Simulation summary

Crystal & Functional & Remark & Electron Schottky barrier [eV] & Hole Schottky barrier [eV] \\
\hline
Co$_2$Si(101) [Pnma]/Li$_2$Se(111) [Fm$\bar{3}$m] & r2SCAN+rVV10 with HSE06 band edges & this method failed a lab check: a barrier's change between two metals on one substrate & 1.11 & 2.56 \\